Computed values

Task: estimate the r2SCAN+rVV10 result for Rb3Fe3Cl13 (space group P2).
Answer: theoretical minimum vertical gap between the valence and conduction bands 1.44 eV